Calculated properties

PBEsol gives AsLi₂O₆Ta (R3) a calculated direct band gap of 3.305 eV.